Simulation summary

Task: estimate the CCSD(T)//ωB97X-D3(BJ) result for the gas-phase dissociation InH(NEt2) → In(NEt2) + H (remark: not checked against measurements).
Answer: bond strength (BDE, 0 K) 0.99 eV

Q: What does rev-vdW-DF2 give for the band of the symmetric C-H stretch of CH3 bonded to N (the higher in wavenumber of 2 such; one mode per cell) at the reacting site after the step Hf(NEtMe)4 → Hf(NEtMe)3* + NEtMe* on adsorbate-free Si(100) with tilted dimers in a p(2×2) arrangement (1.2 nm² per periodic cell) (remark: the product may have lower forms)?
A: The mean bond distance of the stretching bonds is 1.106 Å.

Task: estimate the transition-state theory with Eckart tunneling on PBE0-D3(BJ)//ωB97X-D3(BJ) result for the gas-phase ligand exchange Rh(acac)(cod) + Zn(C2H5)2 → Rh(C2H5)(cod) + Zn(C2H5)(acac) (acac: acetylacetonate, cod: 1,5-cyclooctadiene) (remark: not checked against measurements; part of the path wasn't followed, so the barrier may be higher).
Answer: log10(k_∞/cm³ molecule⁻¹ s⁻¹) at 100 °C -19.1, log10(k_∞/cm³ molecule⁻¹ s⁻¹) at 200 °C -18.5, log10(k_∞/cm³ molecule⁻¹ s⁻¹) at 300 °C -18.2 and log10(k_∞/cm³ molecule⁻¹ s⁻¹) at 400 °C -17.9

Q: What does PBEsol on r2SCAN geometries give for shear displacement of 1/2[11̄0] across the (110) slip plane in HfN (hafnium nitride) [Fm3̄m, No. 225] (ε_zz = +3% (z ∥ plane normal), enthalpy at the corresponding fixed σ_zz) (remark: not checked against measurements)?
A: The γ_us (normal relaxation only) is 968 mJ/m².

Task: estimate the rev-vdW-DF2 on r2SCAN+rVV10 geometries result for the reaction Si-H + HBr → Si-Br + H2 of one molecule with one Si-H bond in hydrogenated amorphous silicon carbonitride (SiCN:H) with 39% H (modelled as Si36N22C28H54) (at one 1.49 Å bond picked as typical, with the attacked Si bonded to 2 H and 2 C, and the leaving H to 1 Si) (remark: not checked against measurements; the glass is a bond-switching model).
Answer: ΔE(free molecule + empty glass → pre-reaction complex) -0.36 eV

Q: What does DFT-LDA give for the polar Pca2₁ phase of ZrO₂ with 3.12 cat.% Sr and compensating vacancies on 1.56% of O sites (epitaxially strained to the (001) plane of the polar phase at 0% biaxial strain, in its own lowest-energy orientation, single Zr₃₁SrO₆₃ SQS) (remark: not checked against measurements)?
A: The calculated band gap E_g (counting any defect levels) is 3.49 eV.

Q: What does transition-state theory on rev-vdW-DF2//r2SCAN+rVV10 give for the reaction [C2H5O]* + Mo(PhEt)2 → [C2H5O]Mo(PhEt)* + PhEt (Mo(PhEt)2 = bis(ethylbenzene)molybdenum) at a full inhibitor layer of ethanol (bound by EtOH → C2H5O* + ½ H2; 5.9 per nm²) on clean (110) surface of molybdenum (1.54 nm² surface unit cell, gas-phase pressure of 10 Pa) (remark: not checked against measurements; from a constrained structure, not a true saddle; with estimated vibrations)?
A: The log10 of the forward rate constant from the adsorbed state (s⁻¹) at 250 °C is -25.4.

Q: What does r2SCAN meta-GGA give for an O atom (bonded to 2 In and 2 Ga; 3.97 Å from the defect) at interstitial H (charge +1; as a hydroxyl; nearest metals Ga at 2.4 Å, In at 2.5 Å, Zn at 2.8 Å, Ga at 2.9 Å and In at 3.4 Å) in amorphous In-Ga-Zn oxide (In:Ga:Zn = 2:2:1) (remark: not checked against measurements; a learned potential made the glass; without the cell's charged background, about 0.2 eV higher per unit of positive charge; with the core hole its sign may differ)?
A: The O 1s binding energy shift without final-state effects, relative to the O average in the defect-free film is 0.20 eV and the initial-state ΔBE(O 1s) vs. the same atom without the defect is 0.10 eV.

Q: What does scalar-relativistic r2SCAN give for a free pair of neutral oxygen and gallium atoms (lowest-energy state found, classical scattering from the repulsive branch, O incident on Ga at rest, as a function of laboratory energy) (remark: not checked against measurements)?
A: The nuclear stopping cross-section ε_n at an incident energy of 123 eV is 87.3 eV Å², the nuclear stopping cross-section ε_n at an incident energy of 369 eV is 149 eV Å², the nuclear stopping cross-section ε_n at an incident energy of 1229 eV is 237 eV Å² and the nuclear stopping cross-section ε_n at an incident energy of 3688 eV is 322 eV Å².

Q: What does r2SCAN+rVV10 give for the reaction N-H* + MoO2Cl2 → N-MoO2Cl* + HCl at a full inhibitor layer of benzoic acid (bound by PhCOOH + NH2* → C7H5O2* + NH3; 4.3 per nm²), less one molecule per cell, on a-Si₃N₄ with 4.3 NH₂/nm² and 4.3 NH/nm² (in-plane cell area 1.16 nm²) (remark: an unconfirmed saddle; one patch of a glass that a learned potential made; the slab has a lower form)?
A: The transition-state Mo–N distance (reacting atoms) is 1.98 Å, the transition-state N–H distance (reacting atoms) is 1.48 Å, the transition-state Mo–Cl distance (reacting atoms) is 2.96 Å and the transition-state H–Cl distance (reacting atoms) is 1.45 Å.

Task: estimate the LAK on r2SCAN geometries result for a Ga atom (bonded to 4 O; 2.77 Å from the defect) at an O vacancy (charge +2; the missing O was bonded to 1 In, 1 Ga and 2 Zn; nearest metals Zn at 1.9 Å, In at 2.4 Å, Zn at 2.8 Å, Ga at 2.8 Å and Ga at 3.6 Å) in amorphous 2:1:1 indium-gallium-zinc oxide (remark: such values missed their lab check; a learned potential made the glass; includes a lasting rearrangement of the glass).
Answer: C_Q(⁷¹Ga) 18.5 MHz

Task: estimate the RPBE//rev-vdW-DF2 result for *SiF₄ → *SiF₃ + *F on Mo₃Si(110) (Si-terminated) (remark: the reactant is unbound in this method, so this means little).
Answer: forward activation barrier from the adsorbed reactant 1.05 eV

Q: What does B3LYP-D4/C-PCM give for the first intermediate in the aqueous cleavage of the Si-N bond of Si(NH2)3-NHCH3 (a cluster model of SiCN) by HF with H3O⁺ (3 further explicit waters, etchant at 1 mol/L, its parts already together, associative path; at this point: adduct)?
A: The Si–N_LG distance (LG: leaving group) is 1.877 Å, the new Si–O bond length is 1.815 Å and the bond angle between the newly attached and departing groups is 88 deg.

Task: estimate the HSE06 on r2SCAN+rVV10 geometries result for Bi-doped, O-deficient anatase TiO₂ (2 Bi_Ti + 1 V_O in 16 f.u.) (most stable of the configurations tested, unstressed) (remark: the same calculation in r2SCAN+rVV10 missed its lab check; the rutile cell can't hold a distortion that may lower it; the anatase cell is partly reconstructed; these methods wrongly put other TiO2 phases below rutile).
Answer: energy difference ΔE relative to the rutile structure -96.4 meV per formula unit

Task: estimate the PBE0-D3(BJ)/SMD//B3LYP-D4 result for the aqueous cleavage of the Si-Si bond of Si(SiH3)2F-SiH3 (a cluster model of silicon) by HF (3 further explicit waters, etchant at 1 mol/L, associative path) (remark: this method missed its lab check; the vibrations don't confirm a saddle).
Answer: Δ‡G at 25 °C (greatest increase from the reactants or any preceding local minimum) 95.5 kJ mol⁻¹ and log10 of the per-bond transition state theory rate in s⁻¹ at 25 °C in 1 M etchant -3.9

Task: estimate the rev-vdW-DF2//r2SCAN+rVV10 result for SiH4 adsorbed on methylated amorphous SiO2 (a model of SiOCH), with 2.8 Si-CH3 and 1.4 OH per nm² (1.45 nm² cell) (remark: not checked against measurements; one patch of a glass that a learned potential made; the slab may have a lower form).
Answer: E_ads of the molecule (negative = bound) -0.29 eV

Q: What does ωB97X-D3(BJ) give for gaseous W(O)H⁻ (triplet, anion of: hydridooxotungsten)?
A: The harmonic vibrational frequency of mode 1 of 3 (ascending order) is 453 cm⁻¹, the harmonic vibrational frequency of mode 2 of 3 (ascending order) is 989 cm⁻¹ and the harmonic vibrational frequency of mode 3 of 3 (ascending order) is 1677 cm⁻¹.

Q: What does PBEsol on r2SCAN+rVV10 geometries give for perovskite SrTiO₃ with 2 Sr replaced by Ba in a supercell of 8 formula units (SG Cm, 1 SQS, stress = 0, pseudocubic a ≤ b ≤ c) (remark: this method missed its lab check)?
A: The ion-clamped dielectric constant in the a direction is 6.31, the bb component of the electronic dielectric tensor is 6.15 and the c-axis electronic dielectric constant is 6.15.

Q: What does PBE0-D3(BJ) give for gaseous AsMeCl2?
A: The As-C bond length (central atom to ligand) is 1.947 Å, the As-Cl bond length (central atom to ligand) is 2.184 Å, the IAO charge on the central As is 0.75 e and the Bader charge of the central As atom is 1.22 e.

Q: What does transition-state theory on rev-vdW-DF2//r2SCAN+rVV10 (no better than guessing on published processes) give for the initial uptake of methylsilane with no inhibitor on Si(100) (bare, buckled dimers, p(2×2)) vs. HfO₂ (amorphous, 6.7 OH nm⁻²) (precursor gas at 10 Pa) (remark: this method missed its lab check on sticking probabilities; first steps on ideal surfaces, not a film's selectivity; one patch of a glass that a learned potential made; the limits are for a further step that takes 1 s or no time; this approach missed its lab check on selectivity; uptake on bare Si may be too low)?
A: The lower bound on log10 of the ratio of the uptake rate on bare Si to that on HfO₂ at 600 °C is 1.1 and the upper limit on the base-10 logarithm of the ratio of precursor uptake rates on bare silicon versus HfO₂ at 600 °C is 2.8.

Q: What does transition-state theory on HSE06-D3(BJ)//r2SCAN+rVV10 give for the etch step (*C)3Si(OH) + HF(g) + HF(g) → (*C)3SiF + HF(g) + H2O(g) (HF replacing OH, with a second HF as the proton's relay) on 4H-SiC(0001), with one OH on each top Si atom (0.98 nm² slab cell) (remark: r2SCAN+rVV10 missed its lab check on barriers; on the hexagonally stacked one of this polytype's two terraces)?
A: The log10 of the rate constant (s⁻¹) from the adsorbed state at 25 °C is -21.8, the log10 of the rate constant (s⁻¹) from the adsorbed state at 250 °C is -7.6 and the log10 of the rate constant (s⁻¹) from the adsorbed state at 600 °C is -0.2.

Q: What does rev-vdW-DF2 give for the BCl* + H* -> HCl* + B* step on the Rh(111) slab?
A: The breaking B-Cl bond distance at the TS is 2.18 Å, the d(Cl–H) at the transition state for the incipient bond is 1.39 Å, the ν‡ (magnitude of the imaginary frequency, fixed slab) is 187 cm⁻¹, the transition-state net Bader charge of the adsorbate is 0.43 e and the zero-point energy correction to the forward activation energy is -0.04 eV.

Q: What does B2GP-PLYP-D3(BJ)//ωB97X-D3(BJ) give for gaseous AlHEt (name: ethylhydridoaluminium) (remark: not checked against measurements)?
A: The vertical IP is 7.26 eV, the vertical electron affinity (VEA) is 0.56 eV, the adiabatic electron affinity (AEA) is 0.88 eV and the negative-ion vertical detachment energy is 1.14 eV.

Q: What does r2SCAN meta-GGA give for a Ga atom (bonded to 5 O; 3.69 Å from the defect) at an O vacancy holding one H (charge +1; as H on metal; the missing O was bonded to 3 Ga; nearest metals Ga at 2.0 Å, Ga at 2.2 Å, Ga at 2.7 Å, Ga at 3.0 Å and Ga at 3.3 Å) in amorphous oxide of In and Ga in the atomic ratio 1:5 (remark: not checked against measurements; a learned potential made the glass; includes a lasting rearrangement of the glass; without the cell's charged background, about 0.2 eV higher per unit of positive charge; with the core hole its sign may differ)?
A: The Ga 1s binding energy shift without final-state effects, relative to the Ga average in the defect-free film is 0.13 eV and the initial-state ΔBE(Ga 1s) vs. the same atom without the defect is 0.17 eV.